Calculated properties

We ran HSEsol on Ta2CrIr (P4/mmm) (at 8 GPa) (remark: without LO-TO splitting) and found that its highest zone-center phonon is 312 cm⁻¹. When tetragonal Bi₂CdSi (#122) is calculated with r2SCAN (remark: without LO-TO splitting), the highest zone-center phonon is 298 cm⁻¹. When rhombohedral BiNbO₆Pb₂ (#146) is calculated with r2SCAN+rVV10 (remark: without LO-TO splitting), the highest zone-center phonon is 691 cm⁻¹. We ran MACE-MPA-0 (machine-learned potential) on Sc4PdAg3 (P4/mmm) (remark: without LO-TO splitting) and found that its highest zone-center phonon is 183 cm⁻¹.